DFT results

Sr2TiSnO6 (space group Fm-3m) by DFT (PBE) (remark: doubtful) → conduction-band effective mass 2.98 m0